Formula & Space group & Case & Method & Result \\
\hline
WMnP2 & P63/mmc, no. 194 & - & r2SCAN & net spin moment 0.0 Bohr magnetons per atom \\
LiMgVO4 & Cmcm & - & r2SCAN & electronic contribution to the dielectric constant 3.41; frequency of the lowest Γ-point optical mode 116 1/cm; highest Γ-point phonon frequency including LO–TO splitting 985 1/cm \\
CsTlSb2O4 & C2 & - & an optimally tuned hybrid (PBE-based, with a spin-orbit correction) & min. direct gap minus Eg (optimally tuned hybrid DFT) 0.45 eV \\
Cs2NaAsO4 & P21/m & temperature: 300 & Boltzmann equation in PET-MAD, on a structure that the potential relaxed and DFT didn't & average lattice thermal conductivity at room temperature from the Boltzmann transport equation with a machine-learned potential 0.81 W m-1 K-1; lattice thermal conductivity along the most conductive direction at room temperature from the Boltzmann transport equation with a machine-learned potential 0.90 W m-1 K-1; smallest eigenvalue of κ_lat (ML potential, phonon BTE, T = 300 K) 0.71 W m-1 K-1; highest-to-lowest directional ratio of lattice thermal conductivity κl at room temperature obtained by solving the BTE with a machine learning potential (MLP) 1.25; average lattice thermal conductivity without isotope scattering at room temperature from the Boltzmann transport equation with a machine-learned interatomic potential 0.82 W m-1 K-1; mean relative phonon linewidth at room temperature (BTE, machine-learning potential) 6.5 % \\